Computed values

We ran DFT-PBEsol on Ga substituting for Si (next to 6 Co, 1 Pd and 6 Si) in Co3PdSi4 in R3 (6.25% Ga) and found that its N(E) within ~0.4 eV of EF is 0.325 states/eV per atom.